First-principles data

r²SCAN+rVV10 shifted to the HSE06 gap predicts that orthorhombic SrThBr6 [No. 51] has a refractive index at 589 nm (along a) of 2.10, a refractive index at 589 nm (along b) of 2.14 and a refractive index at 589 nm (along c) of 2.07.
r²SCAN+rVV10 gives rhombohedral SnS2 [No. 166] an energy above hull of 0.0 meV/atom, a cohesive energy of 3.73 eV/atom, a density of 4.34 g/cm³ and a formation energy with spin-orbit coupling of -0.514 eV/atom. Experiment gives SnS2 (P-3m1) a cohesive energy of 3.49 eV per atom (heats of formation), a density of 4.5 g/cm³ (288 to 298 K) and a formation enthalpy of -167.4 kJ/mol (298 K).